DFT results

## AlGaP2 in P-4m2, P-4m2 order with 67% unlike pairs
SevenNet-l3i5 (machine-learned potential) results
energy relative to the P-4m2 order with 22% unlike pairs: -0.934 meV/atom